Within HSE06, Si hopping along C(for Si²⁺)-O-Ge(for Si³⁺) at a Si(111)/SiO2 interface, model A (across 12: Si-O-Si 135°) is found to have a formation energy relative to the atom in crystalline Si of 0.935 eV and a migration barrier of 2.75 eV.